Simulation summary

Within r2SCAN+rVV10, a Vac_{Mo} (q = 0) center (site 5 of 5) in ordered W₀.₁₂₅Mo₀.₈₇₅N [Pmm2] (cell size N_atoms = 32) is found to have a density of states within about 0.4 eV of the Fermi level of 0.367 states/eV per atom.

A K_{Cs} center in CsAgF₃ [I4/mcm] (substitution level 1/6) was studied in GGA-PBEsol, where its density of states within about 0.4 eV of the Fermi level equals 0.247 states/eV per atom.